compound; space group; theory; optical absorption edge at 1 μm⁻¹ (direct transitions only) [eV]; calculated optical absorption onset relative to E_g [eV]; optical absorption edge at 10 μm⁻¹ (direct transitions only) [eV]; linear absorption coefficient (direct transitions, 589 nm) [per μm]; ideal solar cell efficiency for a 0.5 μm thick absorber with direct absorption only [%]
CsUNbO6; P21/c, monoclinic; r²SCAN shifted to the HSE06 gap with spin–orbit coupling; 3.86; 0.10; 4.60; 0.00; 0.2